crystal; space group; case; theory; remark; result
TiTa; P4/nmm; (001) surface, 12.9 Å film; vdW-DF3-opt1; -; calculated band gap E_g 0.00 eV
cubic Sr3SbBr3; Pm-3m; Sn substituting for Sb, sublattice concentration 1/4; B1WC; -; "calculated largest eigenvalue gap in the neighborhood of the Fermi level 1.657 eV; calculated energy gap between occupied and unoccupied states 0.000 eV"
tetragonal V3S2; I4/mmm; isolated sheet, 1L; rVV10; -; energy of cleavage 0.55 J m-2
ScPt4Au; F-43m; -; SCAN+rVV10; -; electronic density of states near the Fermi level (within about 0.4 eV) 0.531 states/eV per atom
tetragonal ZnNiAs; P4/nmm; neutral Ni interstitial, 24-atom supercell, referenced to the pure elements; PET-OMat-S (machine-learned potential); -; defect formation energy 0.41 eV
tetragonal Cu3Ag2; P4/nmm; (101) slab, 11.3 Å thick; GAM; -; electron work function 4.10 eV
orthorhombic PbMg2Ba2Ge; Imma; -; r²SCAN; -; volume 31.6 Å³/atom
Zr6PS9Te2; -; sheet, far pair; AM05; -; ionization energy 5.60 eV
TiS; P63/mmc; Pt substituting for Ti, 1 in 18; MS0; -; electronic density of states near the Fermi level (within about 0.4 eV) 0.621 states/eV per atom
tetragonal PdHo2BaO5; P4/mbm; -; HSE06; -; largest on-site spin moment 3.943 Bohr magnetons
triclinic Hg3Cd3S2Se4; P1; -; SCAN+rVV10; doubtful: it includes the strain energy of another functional's geometry; formation energy -0.44 eV/atom
hexagonal Zn2YBaGe2; P63/mmc; Cu substituting for Zn, sublattice concentration 1/12; PBEsol; doubtful: the cells may be in different spin or electronic states, so their differences needn't come from the stated change; "electronic density of states near the Fermi level (within about 0.4 eV) 0.510 states/eV per atom; near-E_F spin polarization 6.78 %; total spin moment m_s of the cell 1.656 Bohr magnetons; largest on-site spin moment 0.065 Bohr magnetons"